{"compound": "pristine Ni(111)", "system": "ordered monolayer of the carboxylic acid C13H26O2 (R-COOH → RCOO* + ½ H2, R = dodecyl), 5.5 × 10¹⁴ molecules/cm², 2 per cell", "method": "BEEF-vdW on rev-vdW-DF2 geometries", "remark": "not checked against measurements; uncertain by about 0.2 μB", "FM slab spin moment difference, coated minus uncoated [μB per molecule]": 0.2}